monoclinic MgAl2Se3S (space group Cm)
functional: LDA
conduction-band effective mass: 0.27 m_e

cubic BaMg (space group Fd-3m)
functional: LDA
remark: doubtful
Fermi velocity averaged over the Fermi surface: 3.422 10⁵ m/s

orthorhombic SrSnSSe (space group Pmm2)
functional: PBEsol
remark: without LO-TO splitting
highest optical phonon frequency at Γ: 215 1/cm

cubic LaZnCu4 (space group F-43m), at the lattice parameters of LaAuCu4
functional: r2SCAN
room-temperature resistivity: 32.9 μΩ cm

Mg5SeTe4 (space group I-4m2)
functional: r2SCAN50
computed direct gap E_g,dir: 5.361 eV

tetragonal BeCdSe2 (space group P-4m2)
functional: r2SCAN50
computed band gap E_g: 4.97 eV

orthorhombic TaMo5 (space group Cmmm), external pressure of 10 GPa
functional: r2SCAN
remark: without LO-TO splitting
highest optical phonon frequency at Γ: 288 1/cm

trigonal NaScS2 (space group P-3m1)
functional: r2SCAN
conduction-band effective mass: 0.95 m_e

rhombohedral VPdS2 (space group R-3m)
functional: HSE06
volume per atom: 15.5 Å3/atom

orthorhombic CsBi2F7 (space group Cmmm), +0.75% axial strain in the [001] direction
functional: HSE06
largest F–ligand distance in the first coordination shell: 2.344 Å
avg. transverse strain ε_T: -0.118 %

cubic Sr3AsBr3 (space group Pm-3m)
functional: HISS
computed band gap E_g: 2.55 eV

rhombohedral ordered Ba0.25Ca0.75Ge2 (space group R32), -1.5% axial strain in the [0001] direction
functional: r2SCAN
remark: without LO-TO splitting
highest optical phonon frequency at Γ: 249 1/cm